DFT (r2SCAN) gives LiScNiSi in F-43m an effective mass of electrons of 0.84 m0.

r2SCAN+D3(BJ) gives C15H30InN3O3S3 in P-1 (1.5 GPa) (remark: doubtful) an effective mass of electrons of 5.10 m0.

hybrid DFT (HSE06) predicts that Mg2PdO4 in Cmmm has an effective mass of electrons of 0.71 m0.

DFT (PBEsol) gives CaSc2SiO6 in Cc (lattice fixed to that of CaAl2SiO6) (remark: doubtful) an effective mass of electrons of 2.83 m0.

DFT (PBEsol) gives LiVRhTl in F-43m (lattice fixed to that of LiTaRhTl) an effective mass of electrons of 0.61 m0.

DFT (PBEsol) gives CSe2 in Pnma an effective mass of electrons of 1.23 m0.

r2SCAN+D3(BJ)-ATM+SOC predicts that C4H12Br6O4Ta2 in P-1 (at 0.5 GPa) (remark: doubtful) has an effective mass of electrons of 8.21 m0.

sX-LDA predicts that Li2MgCdP2 in P-4m2 has an effective mass of electrons of 0.31 m0.

DFT (r2SCAN) predicts that Mg2Zn3SSe4 in R3m (-3% (10-10) biaxial strain) has an effective mass of electrons of 0.19 m0.

PBEsol+U predicts that Li2MoSe4 in Fd-3m has an effective mass of electrons of 0.46 m0.

rSCAN predicts that BaSrO4 in C2/m (12 GPa) has an effective mass of electrons of 0.55 m0.

vdW-DF2 gives KAgCrO4 in I-4 an effective mass of electrons of 1.44 m0.